Within r2SCAN on PBEsol geometries, carbon atoms inserted at random interstitial positions in AlRu (space group Pm-3m, no. 221) (concentration of 2.8 per 100 host sites) is found to have an approximate relative contribution of ruthenium to the PDOS at E_F of 100 %, an approximate relative contribution of aluminum to the PDOS at E_F of 0.0 % and an approximate relative contribution of carbon to the PDOS at E_F of 0.0 %.
Randomly distributed substitutional Cl on N sites in HfN (space group Fm-3m, no. 225) (c = 2.9/100 per lattice site, or 6% relative to N sites only) was studied in r2SCAN on PBEsol geometries, where its approximate relative contribution of hafnium to the PDOS at E_F equals 83 %, its approximate relative contribution of nitrogen to the PDOS at E_F equals 16 % and its approximate relative contribution of chlorine to the PDOS at E_F equals 1 %.
A random distribution of silicon vacancies in Si₂V (space group P6₂22, no. 180) (c = 3.2/100 per lattice site, or 5% relative to Si sites only) was studied in r2SCAN on PBEsol geometries, where its approximate relative contribution of vanadium to the PDOS at E_F equals 93 % and its approximate relative contribution of silicon to the PDOS at E_F equals 7 %.
A random distribution of molybdenum vacancies in AlMo₃ (space group Pm-3n, no. 223) (c = 12.0/100 per lattice site, or 16% relative to Mo sites only) was studied in r2SCAN on PBEsol geometries, where its approximate relative contribution of aluminum to the PDOS at E_F equals 2 % and its approximate relative contribution of molybdenum to the PDOS at E_F equals 98 %.